In experiments on undoped BaMoO4 (scheelite, I41/a), the optical gap is 4.3 eV (powder, solid-state synthesis at 900 C, crystallite size 154 nm, UV-Vis absorption). At the HSE06 level, Rh substituting for Mo in scheelite-type BaMoO4 in I41/a (1 in 4) (remark: doubtful) shows a computed largest spacing between adjacent energy levels near the Fermi level of 1.600 eV.
At the HSE06 level, PtPd₂Ag₆ (1 0 0) in C2/m, No. 12 (film thickness 4.2 Å) shows an E_vac − E_F of 4.29 eV.
According to PBEsol, a neutral Mg vacancy (next to 10 Mg and 2 Ni) in Mg5Ni in P-62m (36-atom cell) has an electronic density of states near the Fermi level (within about 0.4 eV) of 0.464 states/eV per atom.
According to r2SCAN, a (0001) film of Co (about 10 Å thick, with Fe for the outermost Co) has an electronic density of states near the Fermi level (within about 0.2 eV) of 0.990 states/eV per atom, a spin polarization P close to the Fermi level of -72.86 % and a highest spin magnetic moment among all atomic sites of 2.898 μB.
According to PBEsol+DMFT, a neutral Ni vacancy (site 2 of 2) in CrRhNi2 in F222 (32-atom cell) has a largest long-lived d-shell local moment in the paramagnetic state of 1.897 μB and a max. d-shell μ_inst of 2.795 μB.
According to PBEsol, nickel incorporated on the palladium sublattice (next to 6 In and 3 U) in UPdIn in P6̄2m, No. 189 (16.7% Ni-doped) has an electronic density of states near the Fermi level (within about 0.4 eV) of 2.236 states/eV per atom, a spin polarization P close to the Fermi level of 73.25 %, a total spin moment per cell of 13.82 μB and a highest spin magnetic moment among all atomic sites of 2.029 μB.
At the r2SCAN level, RaHfS3 in Amm2 shows a computed largest spacing between adjacent energy levels near the Fermi level of 1.051 eV and a computed HOMO-LUMO gap of 1.051 eV.
At the LDA level, a neutral Sc interstitial in Ba3Sc2WO9 in P-3m1 (30-atom cell, from the pure elements) (remark: doubtful: it includes the strain energy of another functional's geometry) shows a formation energy of 2.29 eV.
At the PET-OMAD-S (machine-learned potential) level, ScPd₅Zn₄ in P4/mmm, No. 123 (remark: without LO-TO splitting) shows a highest Γ-point phonon frequency of 257 cm⁻¹.
According to PBEsol, a neutral Zr vacancy in Zr2IrCo in R-3m (32-atom cell, from the pure elements) has a formation energy of 2.56 eV.
According to r2SCAN, IrRh₂CoAl₄ (101̄0) in R3̄m, No. 166 (film thickness 6.0 Å) has a specific surface energy of 2.39 J/m2.
According to LDA, W₄ZrTiMo₂S₁₆ in Amm2, No. 38 (remark: doubtful: it includes the strain energy of another functional's geometry) has a formation energy of -1.17 eV per atom.
At the rSCAN level, a neutral native arsenic interstitial in Ti₄As₃ in I4̄3d, No. 220 (28-atom simulation cell, As-rich chemical potentials) (remark: doubtful: it includes the strain energy of another functional's geometry) shows a formation energy of 4.66 eV.
At the HSE06 level, a neutral gallium vacancy (7-fold site) in Ni₃Ga₇ in Im3̄m, No. 229 (40-atom simulation cell, Ga-rich chemical potentials) (remark: doubtful: it includes the strain energy of another functional's geometry) shows a formation energy of 2.03 eV.
At the HSE06 level, germanium incorporated on the gallium sublattice in Y₄Cu₂ZnGa in R3̄m, No. 166 (1/4 substitution) shows an energy of substitution of -0.57 eV.
At the optPBE-vdW level, Mg₄Zn₃ (0001) in P6₃/m, No. 176 (film thickness 6.9 Å) shows an electronic density of states near the Fermi level (within about 0.2 eV) of 0.406 states/eV per atom.
According to r2SCAN-L, bromine incorporated on the selenium sublattice (5-fold site) in BaBiSe₃ in P1̄, No. 2 (1/18 substitution) (remark: doubtful: it includes the strain energy of another functional's geometry) has an energy of substitution of -0.34 eV.
At the MACE-MPA-0 (machine-learned potential) level, a neutral Nb-on-Sn antisite (site 3 of 3) in SrNb6Sn6 in P6/mmm (26-atom cell, from the pure elements) shows a formation energy of 2.15 eV.
At the r2SCAN+D3(BJ)-ATM level, Sc₂InN₃ in Cmcm, No. 63 shows a formation energy of -1.46 eV per atom.
According to SevenNet-l3i5 (machine-learned potential), NbPd8 in I4/mmm has a lowest optical phonon frequency at Γ (imaginary shown as negative) of 102.3 cm⁻¹.
At the r2SCAN level, LaAgZn₂ (1 1 0) in Fm3̄m, No. 225 (film thickness 7.2 Å) shows an E_vac − E_F of 3.30 eV.
According to HSE06, a neutral silicon-on-selenium antisite in a sheet of Si₂Se (24-atom simulation cell, Se-rich chemical potentials) has a formation energy of 2.58 eV.
According to r2SCAN+D3(BJ), a nanosheet of ordered SnS₀.₅Se₁.₅ in Pmn2₁, No. 31 (2-layer stack) (remark: doubtful) has an ionization potential (IP) of 6.25 eV.
At the HSE06 level, Ca₃Pd₄Bi₂ in C2/m, No. 12 shows an electronic density of states near the Fermi level (within about 0.4 eV) of 0.246 states/eV per atom.